Formula & Case & Theory & Remark & Result \\
\hline
Σ59 (553)[1-10] symmetric tilt grain boundary in rock-salt ZrN & - & DFT (r2SCAN) & not checked against measurements; the cut leaves faces that lie above the crystal's plain ones & work of separation 3.44 J/m² \\
CsCl-type NiAl(110) / O (3.4 atoms/nm²) / CsCl-type NiAl(110) stack & stack order bottom → top, close-packed rows ∥ & DFT (PBEsol) & the same calculation in r2SCAN missed its lab check; an idealized interface & work of separation (at the weakest cut) 3.02 J/m² \\
(10-12)[1-210] symmetric tilt grain boundary in AlB2-type TiB2 & - & RPBE & not checked against measurements & work of separation 3.63 J/m² \\
Σ25 (430)[001] symmetric tilt grain boundary in rock-salt MgO & - & DFT (PBEsol) & not checked against measurements; the work of separation may be too high; may not be converged; may depend on the cell's size & work of separation 1.60 J/m² \\
Σ27 (552)[1-10] symmetric tilt grain boundary in fcc Ir & - & DFT (r2SCAN) & not checked against measurements & work of separation 4.46 J/m² \\
Ru (hcp) bicrystal with a (10-17) symmetric tilt boundary, rotation axis [1-210] & - & DFT (PBEsol) & not checked against measurements & work of separation 4.92 J/m² \\
Σ9 (221)[1-10] symmetric tilt grain boundary in diamond-cubic Ge & - & DFT (PBEsol) & not checked against measurements; may not be converged & work of separation 2.18 J/m² \\
[1-10]-axis Σ59(553) STGB in face-centred cubic copper & - & RPBE & not checked against measurements & work of separation 1.78 J/m² \\
the (103)[010] symmetric tilt grain boundary in C11b MoSi2 & - & RPBE & not checked against measurements & work of separation 3.44 J/m² \\
the Σ5 (001) twist grain boundary in rock-salt TiN & - & DFT (r2SCAN) & not checked against measurements; the cut leaves faces that lie above the crystal's plain ones & work of separation 1.40 J/m² \\
(101)-twin boundary in the C54 form of TiSi2 & conventional cell with a the shortest and c the longest edge & DFT (r2SCAN) & not checked against measurements & work of separation 3.55 J/m² \\
bcc W symmetric tilt GB (Σ = 33, boundary plane (118), rotation axis [1-10]) & - & RPBE & not checked against measurements & work of separation 5.10 J/m² \\
Σ3 (110)/(114) ATGB with a [1-10] tilt axis in bcc-Nb & - & DFT (r2SCAN) & not checked against measurements & work of separation 3.69 J/m² \\
Al-terminated theta-CuAl2(110) joined to Al2-terminated theta-CuAl2(110) through 3.3 × 10¹⁴ atoms cm⁻² of carbon & stack order bottom → top, close-packed rows ∥ & DFT (PBEsol) & the same calculation in r2SCAN missed its lab check; an idealized interface & work of separation (at the weakest cut) 2.41 J/m² \\
Σ = 3 [1-10] (55-1)//(117) asymmetrical tilt boundary in NaCl-type TiC & - & DFT (PBEsol) & not checked against measurements & work of separation 4.07 J/m² \\
β-Ga2O3 twin boundary with twin plane (-401) & - & DFT (PBEsol) & not checked against measurements & work of separation 0.96 J/m² \\